Calculated properties

Formula	Space group	Functional	Remark	Relative energy E_rel (reference: Pbca structure) [meV/atom]
rhombohedral O3 Sc2	R-3c, #167	DFT (LDA)	doubtful: it includes the strain energy of another functional's geometry	-12.94
monoclinic LaTaO4	-	WC	doubtful: it includes the strain energy of another functional's geometry	-18.74
anatase-type SnO2	I41/amd	rSCAN	-	23.67